Computed values

According to PBE0@PBE, a (010) slab of RbYCdAs₂ in Cmc2₁, #36 (7.5-Å-thick slab) has a calculated VBM–CBM gap of 1.72 eV.
At the DFT-r2SCAN level, a nanosheet of Sn₃S₂Se₄ in C2/m, #12 (thickness 1 layer) (remark: doubtful) shows an electron effective mass of 0.34 m₀.